G0W0@ωB97X-D3(BJ)//ωB97X-D3(BJ) predicts that gaseous Si(vinyl)F3 (name: trifluoro(vinyl)silane) has a binding energy of occupied level 7 counted down from the HOMO, degenerate levels counted once of 16.7 eV, a binding energy of occupied level 8 counted down from the HOMO, degenerate levels counted once of 17.7 eV, a binding energy of occupied level 9 counted down from the HOMO, degenerate levels counted once of 18.2 eV, a binding energy of occupied level 10 counted down from the HOMO, degenerate levels counted once of 18.2 eV and a binding energy of occupied level 11 counted down from the HOMO, degenerate levels counted once of 19.7 eV. G0W0@ωB97X-D3(BJ)//ωB97X-D3(BJ) gives gaseous Ir(Me-amd)(C2H4)2 (name: (N,N'-dimethylacetamidinato)bis(ethylene)iridium) (remark: not checked against measurements) a binding energy of occupied level 7 counted down from the HOMO, degenerate levels counted once of 9.9 eV, a binding energy of occupied level 8 counted down from the HOMO, degenerate levels counted once of 11.6 eV, a binding energy of occupied level 9 counted down from the HOMO, degenerate levels counted once of 11.8 eV, a binding energy of occupied level 10 counted down from the HOMO, degenerate levels counted once of 12.0 eV, a binding energy of occupied level 11 counted down from the HOMO, degenerate levels counted once of 12.6 eV and a binding energy of occupied level 12 counted down from the HOMO, degenerate levels counted once of 13.6 eV. G0W0@ωB97X-D3(BJ)//ωB97X-D3(BJ) predicts that gaseous OsO2 (name: osmium dioxide) (remark: not checked against measurements) has a binding energy of occupied level 7 counted down from the HOMO, degenerate levels counted once of 12.9 eV, a binding energy of occupied level 8 counted down from the HOMO, degenerate levels counted once of 13.4 eV, a binding energy of occupied level 9 counted down from the HOMO, degenerate levels counted once of 13.9 eV, a binding energy of occupied level 10 counted down from the HOMO, degenerate levels counted once of 14.8 eV, a binding energy of occupied level 11 counted down from the HOMO, degenerate levels counted once of 15.2 eV and a binding energy of occupied level 12 counted down from the HOMO, degenerate levels counted once of 15.3 eV. G0W0@ωB97X-D3(BJ)//ωB97X-D3(BJ) gives gaseous Cu(acac)(SMe2) (name: (acetylacetonato)(dimethyl sulfide)copper) (remark: not checked against measurements) a binding energy of occupied level 7 counted down from the HOMO, degenerate levels counted once of 10.0 eV, a binding energy of occupied level 8 counted down from the HOMO, degenerate levels counted once of 10.7 eV, a binding energy of occupied level 9 counted down from the HOMO, degenerate levels counted once of 11.7 eV, a binding energy of occupied level 10 counted down from the HOMO, degenerate levels counted once of 12.4 eV, a binding energy of occupied level 11 counted down from the HOMO, degenerate levels counted once of 12.7 eV and a binding energy of occupied level 12 counted down from the HOMO, degenerate levels counted once of 13.1 eV. G0W0@ωB97X-D3(BJ)//ωB97X-D3(BJ) gives gaseous Sc(OAc)3 (name: tris(acetato)scandium) (remark: not checked against measurements) a binding energy of occupied level 7 counted down from the HOMO, degenerate levels counted once of 16.1 eV, a binding energy of occupied level 8 counted down from the HOMO, degenerate levels counted once of 16.2 eV, a binding energy of occupied level 9 counted down from the HOMO, degenerate levels counted once of 16.4 eV, a binding energy of occupied level 10 counted down from the HOMO, degenerate levels counted once of 16.6 eV, a binding energy of occupied level 11 counted down from the HOMO, degenerate levels counted once of 18.5 eV and a binding energy of occupied level 12 counted down from the HOMO, degenerate levels counted once of 24.4 eV. G0W0@ωB97X-D3(BJ)//ωB97X-D3(BJ) gives gaseous ZrEtCl3 (name: trichloro(ethyl)zirconium) (remark: not checked against measurements) a binding energy of occupied level 7 counted down from the HOMO, degenerate levels counted once of 13.6 eV, a binding energy of occupied level 8 counted down from the HOMO, degenerate levels counted once of 15.1 eV, a binding energy of occupied level 9 counted down from the HOMO, degenerate levels counted once of 15.8 eV, a binding energy of occupied level 10 counted down from the HOMO, degenerate levels counted once of 20.4 eV, a binding energy of occupied level 11 counted down from the HOMO, degenerate levels counted once of 24.3 eV and a binding energy of occupied level 12 counted down from the HOMO, degenerate levels counted once of 24.5 eV. G0W0@ωB97X-D3(BJ)//ωB97X-D3(BJ) predicts that gaseous Ni(N2) (name: (dinitrogen)nickel) (remark: not checked against measurements) has a binding energy of occupied level 7 counted down from the HOMO, degenerate levels counted once of 34.0 eV. G0W0@ωB97X-D3(BJ)//ωB97X-D3(BJ) predicts that gaseous MnCp(CO)2(PF3) (name: dicarbonyl(cyclopentadienyl)(trifluorophosphine)manganese) (remark: not checked against measurements) has a binding energy of occupied level 7 counted down from the HOMO, degenerate levels counted once of 14.6 eV, a binding energy of occupied level 8 counted down from the HOMO, degenerate levels counted once of 14.6 eV, a binding energy of occupied level 9 counted down from the HOMO, degenerate levels counted once of 15.2 eV, a binding energy of occupied level 10 counted down from the HOMO, degenerate levels counted once of 15.5 eV, a binding energy of occupied level 11 counted down from the HOMO, degenerate levels counted once of 15.5 eV and a binding energy of occupied level 12 counted down from the HOMO, degenerate levels counted once of 15.7 eV. G0W0@ωB97X-D3(BJ)//ωB97X-D3(BJ) predicts that gaseous TaCl5(py) (name: pentachloro(pyridine)tantalum) (remark: not checked against measurements) has a binding energy of occupied level 7 counted down from the HOMO, degenerate levels counted once of 12.5 eV, a binding energy of occupied level 8 counted down from the HOMO, degenerate levels counted once of 12.5 eV, a binding energy of occupied level 9 counted down from the HOMO, degenerate levels counted once of 12.9 eV, a binding energy of occupied level 10 counted down from the HOMO, degenerate levels counted once of 13.2 eV, a binding energy of occupied level 11 counted down from the HOMO, degenerate levels counted once of 13.7 eV and a binding energy of occupied level 12 counted down from the HOMO, degenerate levels counted once of 14.1 eV. G0W0@ωB97X-D3(BJ)//ωB97X-D3(BJ) gives gaseous Mn(MeCp)(CO)3 (name: tricarbonyl(methylcyclopentadienyl)manganese) (remark: not checked against measurements) a binding energy of occupied level 7 counted down from the HOMO, degenerate levels counted once of 14.4 eV, a binding energy of occupied level 8 counted down from the HOMO, degenerate levels counted once of 15.0 eV, a binding energy of occupied level 9 counted down from the HOMO, degenerate levels counted once of 15.1 eV, a binding energy of occupied level 10 counted down from the HOMO, degenerate levels counted once of 15.4 eV, a binding energy of occupied level 11 counted down from the HOMO, degenerate levels counted once of 15.7 eV and a binding energy of occupied level 12 counted down from the HOMO, degenerate levels counted once of 16.0 eV.